Computed values

## amorphous InGaZnO4 of low density (5.24 g/cm³), O atom (bonded to 2 Ga and 1 Zn; 3.49 Å from the defect) at interstitial H (charge -1; as H on metal; nearest metals Zn at 1.7 Å, Zn at 1.8 Å, Zn at 2.9 Å, In at 3.0 Å and Ga at 3.6 Å)
LAK on r2SCAN geometries results
remark: such values missed their lab check; a learned potential made the glass; usually not the lowest form at this charge; includes a lasting rearrangement of the glass
NQCC C_Q for ¹⁷O: 4.78 MHz